Calculated properties

With HSE06, we obtain for CuAg3Si2Se6 in P1, #1 a longest Se–X distance (X = first-shell neighbor) of 2.735 Å.